{"formula": "monoclinic Al2YBiO6", "sg": "Cm", "xc": "HSE", "remark": "doubtful: the cell and its end members may not have kept one structure", "AlBiO3–AlYO3 mixing energy (C2/m endmembers as reference) [meV/atom]": 41.63}